Crystal; Symmetry; System; Method; Result
AlB3N2P2; Cm; -; rev-vdW-DF2; "density 3.059 g/cm³; mean distance to the nearest neighbour 1.750 Å; lattice constant a 11.30 Å; lattice constant b 3.047 Å; lattice constant c 5.310 Å; β of the conventional cell 117.5 °"
ordered CdS0.75Se0.25; Cm; external pressure of 2 GPa; HSE06@PBE; calculated band gap 1.8 eV